rhombohedral CrBaF6 [R-3m], under biaxial strain of +0.5% in the (0001) plane by r²SCAN (remark: doubtful: the run may have ended in a false, metastable or unconverged electronic or spin state) -> softest optical mode frequency at q = 0 (negative if unstable) -635.2 cm^-1
trigonal Co2Pd3Mg [P-3m1] by EAM (force field) (remark: doubtful: the cell is unstable against strain in DFT) -> elastic tensor component C11 211.9 GPa, elastic tensor component C12 126.9 GPa, elastic tensor component C13 100.5 GPa, elastic tensor component C33 157.6 GPa, elastic tensor component C44 14.62 GPa